TiHf2NbO8 (Cmmm) / MACE-MPA-0 (machine-learned potential) / lowest zone-centre optic mode frequency (negative when imaginary): -47.45 1/cm
SrPd₂P₄ (I4/mmm, No. 139) / PBEsol / lowest zone-centre optic mode frequency (negative when imaginary): 68.21 1/cm
V₂IrC (P6₃/mmc, No. 194) / PBEsol / lowest zone-centre optic mode frequency (negative when imaginary): 74.74 1/cm
Y₃IrNi₂Al₃ (P6̄2m, No. 189) / PET-OMat-S (machine-learned potential) / lowest zone-centre optic mode frequency (negative when imaginary): 92.16 1/cm